Calculated properties

compound & system & theory & remark & result \\
\hline
bare monoclinic HfO2(-111) & Pt atom (bonded to 8 C) of intact adsorbed Pt(MeCp)Me3, coverage 0.76 per nm² & r2SCAN ΔSCF on r2SCAN+rVV10 geometries & not checked against measurements; less sure for a transition metal in a compound & core-level Pt 4f7/2 binding-energy shift (relative to Pt bonded to 8 C in gaseous Pt(MeCp)Me3) 0.07 eV; initial-state part of the Pt 4f7/2 shift (relative to Pt bonded to 8 C in gaseous Pt(MeCp)Me3) 1.08 eV; final-state (screening) part of the Pt 4f7/2 shift (relative to Pt bonded to 8 C in gaseous Pt(MeCp)Me3) -1.01 eV \\
bare (111)-oriented platinum surface & Pt atom (in C9H15Pt; bonded to 8 C) of the adsorbed product of the step Pt(MeCp)Me3 → C9H15Pt* + H* (Pt(MeCp)Me3 dissociates at a C-H bond of the ring's methyl), surface coverage 0.94 nm⁻² & RPBE ΔSCF on r2SCAN+rVV10 geometries & not checked against measurements; the program warned about the relaxation's electronic state; the product may have lower forms; a charge-transfer final state, so the main line may lie higher; less sure for a transition metal in a compound & core-level Pt 4f7/2 binding-energy shift (relative to Pt bonded to 8 C in gaseous Pt(MeCp)Me3, after adding the adsorbate-free surface's work function) -0.35 eV \\
hydroxylated α-Al2O3(0001), with 15.3 bridging OH per nm² & Pt atom (in a molecule with no bond to the surface; bonded to 8 C) of intact adsorbed Pt(MeCp)Me3, coverage 0.73 per nm² & PBEsol ΔSCF on r2SCAN+rVV10 geometries & not checked against measurements; less sure for a transition metal in a compound & core-level Pt 4f7/2 binding-energy shift (relative to Pt bonded to 8 C in gaseous Pt(MeCp)Me3) -0.76 eV \\